When a dilute P solute in Ge2Si in I4/mmm is calculated with DFT-r2SCAN, the heat of solution of P is 0.20 eV, the heat of solution of P at saturation is 0.56 eV, the change of volume by one atom of P is 0.1 Å³ and the excess of the heat at saturation over that from the element is 0.36 eV.
When a dilute P dopant in PtGe₂ in Pnnm, #58 is calculated with DFT-r2SCAN, the heat of solution of P is -0.31 eV, the heat of solution of P at saturation is 0.37 eV, the change of volume by one atom of P is -3.6 Å³ and the excess of the heat at saturation over that from the element is 0.68 eV.
We ran DFT-r2SCAN on a dilute P dopant in ZrGe₂ in Cmcm, #63 and found that its heat of solution of P is -0.24 eV, its heat of solution of P at saturation is 1.13 eV, its change of volume by one atom of P is -2.6 Å³ and its excess of the heat at saturation over that from the element is 1.37 eV.
We ran DFT-r2SCAN on a dilute P solute in PdGe2 in Fm-3m and found that its heat of solution of P is 0.25 eV, its heat of solution of P at saturation is 0.58 eV, its change of volume by one atom of P is -1.8 Å³ and its excess of the heat at saturation over that from the element is 0.33 eV.
When a dilute P dopant in Pt₃GaSi₅ in Imm2, #44 is calculated with DFT-r2SCAN, the heat of solution of P is 0.69 eV, the heat of solution of P at saturation is 1.37 eV, the change of volume by one atom of P is 1.0 Å³ and the excess of the heat at saturation over that from the element is 0.67 eV.
When a dilute P dopant in Ni₃GeSi₅ in P3̄m1, #164 is calculated with DFT-r2SCAN, the heat of solution of P is -0.01 eV, the heat of solution of P at saturation is 0.30 eV, the change of volume by one atom of P is -1.3 Å³ and the excess of the heat at saturation over that from the element is 0.31 eV.
We ran DFT-r2SCAN on a dilute P solute in Ge3SbTe2 in P3m1 and found that its heat of solution of P is -0.33 eV, its heat of solution of P at saturation is -0.28 eV, its change of volume by one atom of P is -3.2 Å³ and its excess of the heat at saturation over that from the element is 0.05 eV.
We ran DFT-r2SCAN on a dilute P dopant in NiGe₂ in Cmce, #64 and found that its heat of solution of P is 0.12 eV, its heat of solution of P at saturation is 0.64 eV, its change of volume by one atom of P is -1.7 Å³ and its excess of the heat at saturation over that from the element is 0.52 eV.
We ran DFT-r2SCAN on a dilute P dopant in WGe₂ in I4/mmm, #139 and found that its heat of solution of P is -0.18 eV, its heat of solution of P at saturation is 0.67 eV, its change of volume by one atom of P is -2.1 Å³ and its excess of the heat at saturation over that from the element is 0.85 eV.